Crystal  Symmetry  Method  Frequency of the lowest Γ-point optical mode (negative values denote imaginary frequencies) [cm^-1]
LuHBr2  P6_3/mmc, hexagonal  HSE06+D3  12.27